First-principles data

Q: What does HSEsol give for a Rb2PdI6(111) slab (space group Fm-3m) (12.8 Å film)?
A: The ionization potential is 6.1 eV.